Simulation summary

FeAgO₄ (iron silver oxide) (I4̄) was studied in GGA-PBEsol, where its density equals 4.432 g/cm³, its mean distance to the nearest neighbour equals 1.715 Å and its lattice constant a equals 6.137 Å.

the Fe-Au-Ni compound FeAuNi (I4mm) was studied in HSE, where its lowest optical phonon at the zone centre (negative if imaginary) equals 92.80 cm⁻¹.

open-framework Si (Si24) (+1.6% uniaxial deformation along [010]) was studied in BEEF-vdW, where its energy relative to the unstrained cell equals 3.016 meV/atom and its uniaxial stress, positive in tension equals 2.785 GPa.

Within r²SCAN, CdAg2SnTe4 (I-42m) is found to have a density of 5.850 g/cm³, a mean distance to the nearest neighbour of 2.792 Å, a lattice constant a of 6.458 Å and a mean distance from the Cd site to its 4 nearest neighbours of 2.865 Å.

Within r2SCAN+D3(BJ), SnZr₃SSe₇ (P3m1) is found to have a calculated band gap of 0.65 eV.

LuCu₂O₄ (lutetium copper oxide) (I4₁/a) was studied in HSE, where its formation energy equals -1.66 eV/atom.

the Ti-Ru compound Ti₃Ru (P4/mmm) was studied in GGA-PBEsol, where its volume equals 15.3 Å³/atom.

MgLa2YN (P4/mmm) (on the lattice of MgLa2InN) was studied in AM05, where its density of states within about 0.2 eV of the Fermi level equals 1.089 states/eV per atom.

Ga₅PAs₂Sb₂ (R3m) was studied in PET-MAD-S 1.6 (machine-learned potential), where its lowest optical phonon at the zone centre (negative if imaginary) equals 38.54 cm⁻¹, its mean lattice thermal conductivity at 300 K equals 19.15 W/(m K), its lattice thermal conductivity across the c axis at 300 K equals 21.85 W/(m K) and its mean lattice thermal conductivity at 300 K with a single isotope of each element equals 19.54 W/(m K).

Within SevenNet-0 (machine-learned potential), SrCd2N2 (P-3m1) is found to have a volume of 16.9 Å³/atom.

TiNbSnC (titanium niobium tin carbide) (P3̄m1) was studied in SCAN+rVV10, where its density of states within about 0.2 eV of the Fermi level equals 0.440 states/eV per atom.

CuNb₂Sb₃ (copper niobium antimonide) (P4̄m2) was studied in rev-vdW-DF2, where its density of states within about 0.2 eV of the Fermi level equals 0.586 states/eV per atom.